Calculated properties

1. CoReRhSi in F-43m: PBEsol+DMFT highest long-lived on-site d-electron moment in the paramagnetic (PM) phase 0.727 Bohr magnetons, largest instantaneous d-electron local moment 1.514 Bohr magnetons, quasiparticle mass renormalization 1.632
2. K2NiF4-type Ba2O4Ru: PBEsol+DMFT highest long-lived on-site d-electron moment in the paramagnetic (PM) phase 0.970 Bohr magnetons, largest instantaneous d-electron local moment 1.767 Bohr magnetons, quasiparticle mass renormalization 2.073
3. Br5Cs2MoO in I4mm, +3% biaxial strain in (001), no Poisson relaxation: PBEsol+DMFT highest long-lived on-site d-electron moment in the paramagnetic (PM) phase 0.941 Bohr magnetons, largest instantaneous d-electron local moment 1.764 Bohr magnetons
4. Al4Cr5Si in P4/mmm: PBEsol+DMFT highest long-lived on-site d-electron moment in the paramagnetic (PM) phase 2.753 Bohr magnetons, largest instantaneous d-electron local moment 3.162 Bohr magnetons
5. CoRu5 in P4/mmm: PBEsol+DMFT highest long-lived on-site d-electron moment in the paramagnetic (PM) phase 0.464 Bohr magnetons, largest instantaneous d-electron local moment 1.589 Bohr magnetons, quasiparticle mass renormalization 1.382
6. NiSeTe in P3m1: PBEsol+DMFT highest long-lived on-site d-electron moment in the paramagnetic (PM) phase 0.068 Bohr magnetons, largest instantaneous d-electron local moment 1.040 Bohr magnetons, quasiparticle mass renormalization 1.154
7. VTiCN in R3m, at 7.5 GPa: PBEsol+DMFT highest long-lived on-site d-electron moment in the paramagnetic (PM) phase 0.199 Bohr magnetons, largest instantaneous d-electron local moment 1.749 Bohr magnetons, quasiparticle mass renormalization 1.244
8. AsRuTa in F-43m, under biaxial strain of +1.5% in the (111) plane: PBEsol+DMFT highest long-lived on-site d-electron moment in the paramagnetic (PM) phase 0.000 Bohr magnetons, largest instantaneous d-electron local moment 1.455 Bohr magnetons
9. IrNiPtV in Pmmm: PBEsol+DMFT highest long-lived on-site d-electron moment in the paramagnetic (PM) phase 0.404 Bohr magnetons, largest instantaneous d-electron local moment 1.861 Bohr magnetons, quasiparticle mass renormalization 1.369
10. GaMnV in I4mm: PBEsol+DMFT highest long-lived on-site d-electron moment in the paramagnetic (PM) phase 0.383 Bohr magnetons, largest instantaneous d-electron local moment 1.955 Bohr magnetons, quasiparticle mass renormalization 1.422
11. CLaMgTi2 in P4/mmm: PBEsol+DMFT highest long-lived on-site d-electron moment in the paramagnetic (PM) phase 0.359 Bohr magnetons, largest instantaneous d-electron local moment 1.641 Bohr magnetons, quasiparticle mass renormalization 1.277
12. MgScTi in P3m1: PBEsol+DMFT highest long-lived on-site d-electron moment in the paramagnetic (PM) phase 0.293 Bohr magnetons, largest instantaneous d-electron local moment 1.746 Bohr magnetons, quasiparticle mass renormalization 1.162
13. In3Ti4 in P6/mmm: PBEsol+DMFT highest long-lived on-site d-electron moment in the paramagnetic (PM) phase 0.162 Bohr magnetons, largest instantaneous d-electron local moment 1.691 Bohr magnetons, quasiparticle mass renormalization 1.227
14. C2SiTi in P63mc, lattice fixed to that of HfSiC2: PBEsol+DMFT highest long-lived on-site d-electron moment in the paramagnetic (PM) phase 0.037 Bohr magnetons, largest instantaneous d-electron local moment 1.446 Bohr magnetons
15. C2CoY in Amm2: PBEsol+DMFT highest long-lived on-site d-electron moment in the paramagnetic (PM) phase 0.140 Bohr magnetons, largest instantaneous d-electron local moment 1.425 Bohr magnetons, quasiparticle mass renormalization 1.270
16. Ru2PtAl3 in Cmmm: PBEsol+DMFT highest long-lived on-site d-electron moment in the paramagnetic (PM) phase 0.041 Bohr magnetons, largest instantaneous d-electron local moment 1.355 Bohr magnetons, quasiparticle mass renormalization 1.087
17. AuNi2Sn in I4/mmm: PBEsol+DMFT highest long-lived on-site d-electron moment in the paramagnetic (PM) phase 0.080 Bohr magnetons, largest instantaneous d-electron local moment 0.960 Bohr magnetons, quasiparticle mass renormalization 1.386
18. H6KNaRbRh in P3m1: PBEsol+DMFT highest long-lived on-site d-electron moment in the paramagnetic (PM) phase 0.000 Bohr magnetons, largest instantaneous d-electron local moment 1.047 Bohr magnetons
19. Sr2NbO4 in I4/mmm, +2% uniaxial strain along [110], other dimensions held: PBEsol+DMFT highest long-lived on-site d-electron moment in the paramagnetic (PM) phase 0.385 Bohr magnetons, largest instantaneous d-electron local moment 1.494 Bohr magnetons, quasiparticle mass renormalization 1.400
20. Mo2V in P-3m1: PBEsol+DMFT highest long-lived on-site d-electron moment in the paramagnetic (PM) phase 0.110 Bohr magnetons, largest instantaneous d-electron local moment 1.850 Bohr magnetons, quasiparticle mass renormalization 1.159
21. CoSi in Immm: PBEsol+DMFT highest long-lived on-site d-electron moment in the paramagnetic (PM) phase 0.132 Bohr magnetons, largest instantaneous d-electron local moment 1.325 Bohr magnetons, quasiparticle mass renormalization 1.321
22. O6Sc2SrTi in P-3m1: PBEsol+DMFT highest long-lived on-site d-electron moment in the paramagnetic (PM) phase 0.000 Bohr magnetons, largest instantaneous d-electron local moment 1.146 Bohr magnetons
23. RhAsS in Pmn21: PBEsol+DMFT highest long-lived on-site d-electron moment in the paramagnetic (PM) phase 0.000 Bohr magnetons, largest instantaneous d-electron local moment 1.178 Bohr magnetons
24. Ni2PtSi2 in P4/mbm: PBEsol+DMFT highest long-lived on-site d-electron moment in the paramagnetic (PM) phase 0.000 Bohr magnetons, largest instantaneous d-electron local moment 0.945 Bohr magnetons, quasiparticle mass renormalization 1.083
25. Cr2CuMnN in P4/mmm: PBEsol+DMFT highest long-lived on-site d-electron moment in the paramagnetic (PM) phase 3.443 Bohr magnetons, largest instantaneous d-electron local moment 3.634 Bohr magnetons
26. Co2P2Zr in P-3m1: PBEsol+DMFT highest long-lived on-site d-electron moment in the paramagnetic (PM) phase 0.144 Bohr magnetons, largest instantaneous d-electron local moment 1.384 Bohr magnetons, quasiparticle mass renormalization 1.233
27. Au2InNi in I4/mmm, lattice fixed to that of Au2AgIn: PBEsol+DMFT highest long-lived on-site d-electron moment in the paramagnetic (PM) phase 0.349 Bohr magnetons, largest instantaneous d-electron local moment 0.997 Bohr magnetons, quasiparticle mass renormalization 1.886
28. VW in Pm-3m, 1 + 1 superlattice: PBEsol+DMFT highest long-lived on-site d-electron moment in the paramagnetic (PM) phase 0.087 Bohr magnetons, largest instantaneous d-electron local moment 1.780 Bohr magnetons, quasiparticle mass renormalization 1.114
29. TiMoN2 in P-6: PBEsol+DMFT highest long-lived on-site d-electron moment in the paramagnetic (PM) phase 0.080 Bohr magnetons, largest instantaneous d-electron local moment 1.738 Bohr magnetons, quasiparticle mass renormalization 1.118
30. CaNi4SiP2 in P4/mmm: PBEsol+DMFT highest long-lived on-site d-electron moment in the paramagnetic (PM) phase 0.059 Bohr magnetons, largest instantaneous d-electron local moment 0.975 Bohr magnetons, quasiparticle mass renormalization 1.250
31. Ca2CuO3 in Immm, uniaxial strain ∥ [100]: -2%: PBEsol+DMFT highest long-lived on-site d-electron moment in the paramagnetic (PM) phase 0.753 Bohr magnetons, largest instantaneous d-electron local moment 0.906 Bohr magnetons
32. CaGePRu2 in Fmm2: PBEsol+DMFT highest long-lived on-site d-electron moment in the paramagnetic (PM) phase 0.080 Bohr magnetons, largest instantaneous d-electron local moment 1.419 Bohr magnetons, quasiparticle mass renormalization 1.105